[LAK] HfZrSi2Se2 in Imma (remark: doubtful: it includes the strain energy of another functional's geometry): mixing energy relative to ZrSiSe and HfSiSe in the P4/nmm structure = 3.385 meV atom⁻¹